Computed values

## the reaction RhO(chd)* → Rh(chd)* + O* on Rh(111), chd: 1,3-cyclohexadiene
rev-vdW-DF2 results
Rh-O distance in the transition state (breaking bond): 2.17 Å
magnitude of the transition state's imaginary frequency (rigid slab): 36 cm-1
net Bader charge on the adsorbate in the transition state: -0.40 e
zero-point correction to the forward barrier: 0.00 eV